1. gas-phase ligand exchange SiH2Cl2 + Al(N(CH3)2)3 → SiH2ClN(CH3)2 + Al(N(CH3)2)2Cl: PW6B95-D3(BJ)//ωB97X-D3(BJ) (remark: not checked against measurements) ΔrH(298 K) -59.6 kJ/mol
2. orthorhombic NiHfP in Pnma, r2SCAN structure, axes b < a < c: PBEsol ballistic conductance per unit area across the (001) plane 0.344 ×10¹⁵ S/m², ballistic conductance per unit area across the (100) plane 0.437 ×10¹⁵ S/m², ballistic conductance per unit area across the (010) plane 0.292 ×10¹⁵ S/m², ballistic conductance per unit area across the (110) plane 0.334 ×10¹⁵ S/m², ballistic conductance per unit area across the (101) plane 0.412 ×10¹⁵ S/m², ballistic conductance per unit area across the (011) plane 0.309 ×10¹⁵ S/m²
3. C2* on Si-terminated CoSi2(111): r²SCAN+rVV10//rev-vdW-DF2 (remark: the same calculation in rev-vdW-DF2 missed its lab check) formation energy w.r.t. CH4(g) + H2(g) 4.39 eV
4. 3C-SiC (F-43m) containing 3.0×10²¹ cm⁻³ of substitutional Te_C (6.25% of the C sublattice), periodic array of neutral dopants, at the undoped r2SCAN lattice, site symmetry -43m: r2SCAN (remark: not checked against measurements) average distance from Te to its nearest neighbors 2.370 angstrom, magnitude of the Te off-centring from the lattice site 0.00 angstrom, mean NN distance dNN of the replaced atom (undoped host) 1.887 angstrom